r2SCAN meta-GGA predicts that KIrCl2F4 [P42/mcm] has an energy above the convex hull of 28 meV per atom, a cohesive energy per atom of 3.49 eV atom⁻¹, a crystal density of 3.80 g/cm^3 and a heat of formation with spin-orbit effects included of -1.742 eV atom⁻¹. r2SCAN meta-GGA gives double perovskite La2ZnPtO6 a theoretical smallest direct gap including spin–orbit coupling (SOC) of 2.00 eV. r2SCAN meta-GGA gives Ba2 Cu3 Pd1 Sn4 [P-4m2] an average Bader volume of Ba of 26.3 Å³, an average Bader volume of Pd of 23.0 Å³, an average Bader volume of Cu of 18.7 Å³ and an average Bader volume of Sn of 26.7 Å³. r2SCAN meta-GGA gives Al1 Ba2 Cu2 [Immm] a formation energy of -0.11 eV atom⁻¹. r2SCAN meta-GGA predicts that Ga3 Ge2 Mg3 Zn1 [P-62m] has an average Bader volume of Mg of 6.8 Å³, an average Bader volume of Zn of 20.2 Å³, an average Bader volume of Ga of 20.4 Å³ and an average Bader volume of Ge of 30.7 Å³. r2SCAN meta-GGA gives Cu1 Ir1 Mg1 Zn1 [F-43m] an absorptive part of the interband relative permittivity at 0.5 eV of 85, an absorptive part of the interband relative permittivity at 0.75 eV of 31, an absorptive part of the interband relative permittivity at 1 eV of 24, an absorptive part of the interband relative permittivity at 1.25 eV of 23, an absorptive part of the interband relative permittivity at 1.5 eV of 15 and an absorptive part of the interband relative permittivity at 2 eV of 14. r2SCAN meta-GGA predicts that Ba1 Ge3 Ir1 [I4mm] has a partial DOS of Ba 5d states at EF per eV and Ba atom of 0.22, a partial DOS of Ir 5d states at EF per eV and Ir atom of 0.44, a partial DOS of Ge 4s states at EF per eV and Ge atom of 0.042 and a partial DOS of Ge 4p states at EF per eV and Ge atom of 0.26. r2SCAN meta-GGA predicts that Nb1 O8 P2 Tl1 [C2/m] has a theoretical smallest direct gap including spin–orbit coupling (SOC) of 2.98 eV.